Ba4Sr4Ca4H5F19 (10-2) surface in C2 | r²SCAN | γ_surf: 0.58 J/m²